Calculated properties

Compound	Symmetry	Theory	Formation enthalpy [eV per atom]
Mo3CP2	R32	DFT (LDA)	-0.42
NbRuSi	P4/nmm	rMS-RPBEl	-0.55